Calculated properties

We ran r²SCAN on Tb2MgGe2 (space group P4/mbm) and found that its ρ(300 K) is 38.8 uOhm cm.
When CdGa$_2$SnP$_4$ (space group #82) is calculated with HSE06, the calculated E$_g$^dir is 1.52 eV.
We ran r²SCAN on Ba2YGa (space group Cmcm) and found that its RMS Fermi velocity v$_F$,rms is 3.02 10⁵ m/s, its ħω_p,a is 1.80 eV, its plasma frequency along the b axis is 0.45 eV and its c-axis plasma frequency is 1.76 eV.
When Nd$_2$AlO$_3$ (space group #71) is calculated with PBEsol (remark: 4f moments left out), the magnetization M is 0.00 μB per atom.
We ran HSE06 on La3Mg2Nb3O14 (space group P1) and found that its calculated E$_g$^dir is 4.69 eV.
We ran isotropic Eliashberg theory in r2SCAN on BaCa$_2$Bi$_3$ (space group #189) and found that its T$_c$ obtained from the isotropic Eliashberg equations with the r²SCAN functional is 0.0 K.
We ran r²SCAN on MgCu$_4$Sb$_2$ (space group #123) and found that its cell volume per atom is 17.2 Å³ per atom.
When BaSrV$_2$O$_6$ (space group #36) is calculated with r2SCAN+U, the maximum on-site magnetic moment is 0.84 μB, the net magnetization is 0.18 T and the ferromagnetic stabilization energy relative to the lowest competing magnetic order is 7 meV per magnetic atom.
We ran r2SCAN+rVV10 on PbSnW$_2$O$_8$ (space group #4) and found that its cell volume per atom is 15.9 Å³ per atom.
When HfVO3 (space group Cmcm) is calculated with r2SCAN+U (remark: without scattering by spins), the κ$_{ph}$,a (300 K, r2SCAN+U BTE) is 26.66 W/(m·K), the lattice thermal conductivity along the b axis at 300 K (BTE, r2SCAN+U) is 11.65 W/(m·K), the c-axis lattice thermal conductivity at 300 K from the Boltzmann transport equation with r2SCAN+U is 21.32 W/(m·K), the lattice thermal conductivity along the most conductive direction at 300 K (BTE, r2SCAN+U) is 26.66 W/(m·K) and the directionally averaged isotopically pure lattice thermal conductivity κ$_{lat}$ at 300 K from the Boltzmann transport equation with r²SCAN+U is 19.98 W/(m·K).
We ran r2SCAN+rVV10 on LiTiIrSn (space group F-43m) and found that its formation energy from the elements is -0.76 eV per atom.
We ran strained cells' levels (r2SCAN, without spin-orbit coupling) on TlCuO (space group #88) (temperature: 900, bands: hse06, carriers: electrons, doping: 19) and found that its deformation potential Ξ of the conduction band is 1.3 eV.
We ran r2SCAN, from the optical spectrum on Sr$_4$TaO$_6$ (space group #140) and found that its free-carrier plasma frequency ω$_p$ is 2.43 eV.
When LaMo$_3$O$_6$ (space group #2) (temperature: 900, bands: hse06, carriers: electrons, doping: 19) is calculated with r2SCAN's bands fitted to HSE06's (with spin-orbit coupling), the E$_{CBM}$ − E$_{VBM}$ of the bands used (HSE06+SOC) is 1.61 eV.
When Mg$_2$Al$_3$Si$_5$ (space group #6) is calculated with r²SCAN, the cell volume per atom is 18.8 Å³ per atom.
When Bi$_2$GeO$_5$ (space group #36) (wavelength: 355, thickness: 2000, diameter: 80, bias: 5, gap: HSE06, bands: semilocal, shift: -0.45) is calculated with HSE06, with r2SCAN's spin-orbit correction and a shift set by hand (remark: with an input set by hand), the calculated photodiode band gap is 3.16 eV.
We ran r2SCAN+rVV10 on MgBe$_4$TeSe$_4$ (space group #82) and found that its magnetization M is 0.00 μB per atom.
We ran r²SCAN on BeTi(BO$_3$)$_2$ (space group #148) and found that its formation energy from the elements is -2.69 eV per atom.
We ran PBEsol on Li$_{12}$Ca$_2$La$_2$Te$_3$ (space group #129) and found that its G is 13 GPa and its Young's modulus (Y) is 34 GPa.
We ran r²SCAN on Nb4MoBeSi2 (space group I4/mcm) and found that its cell volume per atom is 15.2 Å³ per atom.
We ran r2SCAN+rVV10 on LiNiGa2 (space group Fm-3m) and found that its CIELAB a* − b* is 10.
We ran r2SCAN+U on ilmenite-type MgMnO$_3$ and found that its bulk modulus B is 182 GPa.
We ran r2SCAN+rVV10 on Al$_9$O$_{12}$(NO$_2$)F$_2$ (space group #1) and found that its calculated energy gap is 3.34 eV.
When Li$_2$HfTiRh$_2$GeSi (space group #160) is calculated with r2SCANh, the formation energy from the elements is -0.87 eV per atom.
When GaPON2 (space group Cc) is calculated with r²SCAN, the calculated E$_g$^dir is 4.78 eV.
We ran HSE06 on Ba$_2$Hf$_2$(O$_2$)F$_{10}$ (space group #12) and found that its calculated E$_g$^dir is 6.05 eV.
We ran r²SCAN on Sn$_3$Te$_2$Se(1 0 0) (space group #62) and found that its surface formation energy is 0.11 J m⁻².
We ran RPBE on Zn$_8$Si$_{18}$O$_{41}$(BO$_3$)$_2$ (space group #5) (compare: mixture) and found that its V$_{RPBE}$ is 15.13 Å³ per atom and its RPBE enthalpy of formation ΔH$_f$ at 0 K is -2.323 eV per atom.
We ran AMSET without the carriers' screening of phonons (r2SCAN's bands fitted to HSE06's, with spin-orbit coupling) on K$_3$WN$_3$ (space group #63) (temperature: 600, bands: hse06, carriers: holes, doping: 19) and found that its μ$_h$ (AMSET, 600 K) is 0.0 cm²/(V s), its AMSET-calculated p-type mobility at 600 K along the axis with the second-highest mobility is 0.0 cm²/(V s), its relative contribution of polar optical phonons to hole scattering in the pure crystal at 600 K is 91 %, its intrinsic hole–polar-phonon scattering rate at 600 K is 1049.5 per ps, its μ$_h$ (p = 10¹⁹ cm⁻³, 600 K, AMSET) is 0.0 cm²/(V s) and its AMSET electrical conductivity at 600 K for a hole concentration of 10¹⁹ cm⁻³ is 0.00 S/cm.
We ran strained cells' stresses (r2SCAN) on ZrPtSi (space group F-43m) (temperature: 300, bands: hse06, carriers: holes, doping: 19) and found that its longitudinal modulus C$_L$ as entered in AMSET is 259 GPa.
When Li16BeCl18 (space group C222) is calculated with an optimally tuned hybrid, the calculated energy gap is 9.69 eV.
When manganese gallate (space group #227) (temperature: 300, grain: 50) is calculated with Boltzmann equation in PET-OMat, on a structure that the potential relaxed and DFT didn't, the orientationally averaged lattice thermal conductivity κ$_{lat}$ with grain-boundary scattering (d = 50 nm, T = 300 K, ML potential, BTE) is 5.36 W/(m·K).